Computed values

r²SCAN+rVV10 gives the etch step (*O)SiF3 + HF(g) → *OH + SiF4(g) (HF breaking the last Si-O back bond, with a neighbouring group of the surface as the proton's relay; once the site has reacted with 2 HF) on α-quartz SiO2 (10-10) slab, vicinal silanol coverage 7.6 nm⁻² (simulation box with 1.31 nm² in-plane area) (remark: other bonds change too) a top of the slab's occupied states relative to vacuum at the end of the step, with any evolved gas removed of -8.09 eV, an E_LUMO − E_vac of the slab (after the step, any gaseous product desorbed) of -1.83 eV and a post-reaction outward dipole of the simulation cell minus that of the pre-reaction surface (any gas-phase product excluded) of 0.28 e Å.